wurtzite GaN (space group P63mc), Pt on Ga's site, neutral, 3 unpaired electrons, 1e20 defects/cm³, 300 K, relaxation-time approximation by PBEsol (partly with r2SCAN force constants) + T-matrix and Boltzmann transport (remark: the same calculation in r2SCAN missed its lab check; leaves out scattering by the defect's spin or reorientation) => phonon frequency at 50% thermal conductivity accumulation 3.6 THz, MFP below which phonons contribute 50% of the lattice thermal conductivity 130 nm
H interstitial defect in a low-density amorphous InGaZnO₄ network (5.24 g cm⁻³), 168-atom model no. 6, EF = E_CBM, chemical potential from ½H₂ by HSE06 (relaxed in HSE06) (remark: a learned potential made the glass; not checked against measurements; includes a lasting rearrangement of the glass) => formation energy at the energetically preferred site for a hydroxyl beside a pair of trapped electrons, net charge -1 -0.22 eV
SiO₂/Si(111) interface, Si dangling bond (backed by three Si, a centre of the Pb family) near the interface, 1.1 Å from interface 1 on the Si side by HISS (remark: one site in one model; shallow levels aren't counted) => stable charge state q for EF = EV (Si) 1 e, stable defect charge at the n-type limit of the Si gap (EF = E_CBM) -1 e
NH₂ on dehydrated amorphous SiO₂ with strained, exposed Si and 1.4 free OH/nm², associative (non-dissociative) adsorption at 0.69 nm⁻² by rev-vdW-DF2//r2SCAN+rVV10 (remark: the same calculation in r2SCAN+rVV10 missed its lab check; one small patch, and a learned potential made the glass; the surface is metastable, as it has a lower form) => adsorption energy E_ads (negative = exothermic) -1.57 eV
titanium diphosphide (space group Pnma, #62) by r2SCAN+rVV10//rev-vdW-DF2 (remark: not checked against measurements) => ΔGf(200 °C) in the harmonic approximation, relative to solid Ti and black P -0.900 eV atom⁻¹, ΔGf(300 °C) in the harmonic approximation, relative to solid Ti and black P -0.895 eV atom⁻¹, ΔGf(400 °C) in the harmonic approximation, relative to solid Ti and black P -0.889 eV atom⁻¹
AlCl3I adsorbed on Al-terminated Al3Ta(110) by RPBE//rev-vdW-DF2 (remark: the same calculation in rev-vdW-DF2 missed its lab check; some starts fell apart, so it may be short-lived) => reaction energy to form it from solid aluminum and gaseous HCl, HI and H₂ -4.98 eV
the gas-phase oxidative addition Ir(C2H4)Cp + CH3OH → IrH(C2H4)(CH3O)Cp by PBE0-D3(BJ)//ωB97X-D3(BJ) (remark: the same calculation in ωB97M-V missed its lab check on transition metals' reaction enthalpies) => enthalpy change from reactants to products at 298 K -88.3 kJ mol⁻¹
gas-phase reaction GaH2(vinyl) → GaH2 + vinyl by PBE0-D3(BJ) (remark: not checked against measurements) => bond dissociation energy at 298 K (as an enthalpy) 342.9 kJ mol⁻¹, ΔS_rxn at 298 K and 1 bar 161 J/(mol K)
tetragonal P42/nmc Hf₀.₅Zr₀.₅O₂ with Gd substituting 6.25% of the cation sites and charge-compensating vacancies on 1.56% of the O sites, +2% biaxial strain relative to the polar phase's (001) plane, lowest-energy orientation for this phase, one Hf₁₅Zr₁₅Gd₂O₆₃ SQS cell by r2SCAN+rVV10 (remark: this method missed its lab check; the tetragonal cell is distorted, and is tetragonal only on average) => mean strain-clamped static permittivity, electronic plus ionic 17.9, zero-frequency out-of-plane permittivity, strain-clamped, with in-plane fourfold axis 19.3, minimum principal value of the static relative permittivity tensor at fixed strain 14.1, middle principal static relative permittivity at fixed strain 19.4, largest principal static εr at constant strain 20.1
TaN(001)/m-HfO₂(001)/TaN(001) stack, model's only O atom bonded to two Hf and two Ta in the monoclinic HfO2(001) in a stack by PBEsol on r2SCAN geometries (remark: atoms' shifts narrowly missed their lab check; one small model of the interface; the stack has a lower, rebuilt form; the shift's zero is unsure by a few tenths of an eV) => initial-state O 1s binding-energy shift (relative to the mean line 3 to 5.5 Å from the metal in the monoclinic HfO2(001)) 0.20 eV
bare W(110) surface, surface W atom (bonded to 10 W, and to Si of the adsorbate; level with the adsorbate-free surface's top heavy atom) beside the adsorbed product of the step SiMe3(NMe2) → SiMe3* + NMe2*, surface concentration Γ = 0.88 nm⁻² by PBEsol ΔSCF on r2SCAN+rVV10 geometries (remark: its lab check passed, but had no case like this; the product may have lower forms) => tungsten 4f7/2 electron binding energy below the Fermi level after calibration against a single experimental peak 31.05 eV, W 4f7/2 binding energy shift relative to the substrate peak -0.34 eV
wurtzite Al₀.₆₇Sc₀.₃₃N alloyed with Ca and Hf at 2.08% and 2.08% of the cation sites, respectively, zero stress, one Al₃₀Sc₁₆HfCaN₄₈ SQS supercell, coherent switching path through the planar layered-hexagonal structure by DFT (r2SCAN) (remark: the same calculation in r2SCAN+rVV10 missed its lab check; real films switch at far lower fields) => Ec,int from the path's maximum slope, forward direction 12.7 MV/cm, ideal coercive field from the steepest point of the switching energy profile, backward 12.2 MV/cm
am-Ga₂O₃, Ga atom (bonded to 4 O; 3.74 Å from the defect) at interstitial H (charge +1; as a hydroxyl; nearest metals Ga at 2.4 Å, Ga at 2.5 Å, Ga at 2.7 Å, Ga at 3.1 Å and Ga at 3.3 Å) by DFT (r2SCAN) (remark: not checked against measurements; a learned potential made the glass; includes a lasting rearrangement of the glass; without the cell's charged background, about 0.2 eV higher per unit of positive charge; with the core hole its sign may differ) => initial-state contribution to the Ga 1s binding energy shift from the average over Ga atoms in the defect-free film -0.06 eV, defect-induced initial-state shift in the Ga 1s binding energy of the same atom 0.04 eV
the reaction CH2CHCCH2* → CH2CHCCH* + H* on Rh(211) by r2SCAN+rVV10//rev-vdW-DF2 (remark: the same calculation in rev-vdW-DF2 missed its lab check; the slab's lower magnetic state isn't used) => activation barrier relative to the adsorbed reactant 0.28 eV
clean Si0.75Ge0.25(001)-2×1, strained to the lattice of Si (−1.0%), reaction PH3(g) → PH2* + H* (dissociative adsorption; PH2 goes to the Si atom and H to the Ge atom) at the two atoms of one dimer (bare Si and bare Ge), 2.36 nm² cell by transition-state theory on HSE06-D3(BJ)//r2SCAN+rVV10 (remark: r2SCAN+rVV10 missed its lab check on barriers; one random arrangement of the alloy) => base-10 logarithm of the rate constant (s⁻¹) at 1000 °C, with the adsorbed state as the initial state 8.9
aqueous half-reaction [VOCl2(H2O)3] + H⁺ + e⁻ ⇌ [VCl2(OH)(H2O)3] by PBE0-D3(BJ)/SMD//B3LYP-D4 with no outer waters (remark: the same calculation in ωB97M-V/SMD missed its lab check; the method's mean absolute error on like measurements is 0.38 V) => standard reduction potential vs. SHE 0.43 V
reaction Ti(C6H6)* → Ti* + C6H6* on Si-terminated C54-TiSi2(111) by rev-vdW-DF2 (remark: this method missed its lab check; only an estimate, as no saddle converged) => activation barrier relative to the adsorbed reactant 1.53 eV
diamond cubic silicon (space group Fd3̄m, #227), chlorine-carbon pair (Clᵢ–C_Si), defect charge -1, Cs symmetry, near-C3v geometry by DFT (r2SCAN) => average distance between the defect C and its 3 neighbouring Si atoms in a supercell of 64 lattice sites sampled at a single k-point 1.907 Å, Cl-Si bond distance at the defect in the 64-site cell with one k-point 2.044 Å, net integrated spin magnetization 0 μ_B
tetragonal P42/nmc Hf₀.₅Zr₀.₅O₂ with Y substituting 6.25% of the cation sites and charge-compensating vacancies on 1.56% of the O sites, 0% biaxial strain relative to the polar phase's (001) plane, lowest-energy orientation for this phase, one Hf₁₅Zr₁₅Y₂O₆₃ SQS cell by r2SCAN+rVV10 (remark: not checked against measurements; the tetragonal cell is distorted, and is tetragonal only on average) => mean high-frequency relative permittivity 4.82
a free-standing (100) film of 8 cation layers cut from tetragonal (P42/nmc) ZrO2, indexed on a 3.6 × 3.6 × 5.2 Å cell, with 5 H2O taken up on each face per 37 Å² cell by one-shot HSE06 on r2SCAN+rVV10 orbitals and geometries (remark: not checked against measurements) => relative energy ΔE taking the bulk m-phase (P21/c) and isolated H₂O at 0 K as zero -67.1 meV per cation, parent bulk phase energy with the monoclinic (P21/c) bulk set to zero 96.6 meV per cation
beta-ZrF₄ (100), reaction Zr* + 4 F* + CO(g) → Zr vacancy + ZrF4(CO)(g) at a top Zr atom (originally bonded to 6 F), 1.54 nm² surface cell by r2SCAN+rVV10 (remark: not checked against measurements) => ΔE_rxn per atom removed (overall reaction) 3.11 eV
benzotriazole adsorbed on bare β-Mo2N(001), associative (non-dissociative) adsorption at 0.69 nm⁻² by r2SCAN+rVV10 (remark: the surface is metastable, as it has a lower form) => Bader charge on the adsorbate (net, positive for electron loss) -1.38 e, Δφ upon adsorption -0.15 eV
Al(CH₂CHCH₂)(N(CH₃)₂)2 adsorbate on the Al/Co-terminated CoAl(110) slab by detailed balance with unit sticking on rev-vdW-DF2 (remark: this method missed its lab check on binding energies; the program warned about an electronic state) => log10(k_des/s⁻¹) at 200 °C -13.6, log10(k_des/s⁻¹) at 300 °C -7.3, log10(k_des/s⁻¹) at 400 °C -2.9
C substituting for one Si atom at a depth of 3.0 Å in Co/Si-terminated CoSi(100), off-site relaxation of C by BEEF-vdW on rescaled rev-vdW-DF2 geometries (remark: the same calculation in rev-vdW-DF2 missed its lab check on pure metals; the clean slab may be magnetic) => E_sub (C from CH₄(g) − 2 H₂(g), Si to Si(s)) 4.93 eV